| Compound | Space group | System | Theory | Remark | DOS within ~0.2 eV of E_F [states/eV per atom] | Spin polarization P close to the Fermi level [%] | Largest local spin magnetic moment μ_spin [μB] |
|---|---|---|---|---|---|---|---|
| HfCrN | P4/nmm | (100) surface, 4.6 Å film | PBEsol | doubtful | 0.651 | 30.93 | 1.815 |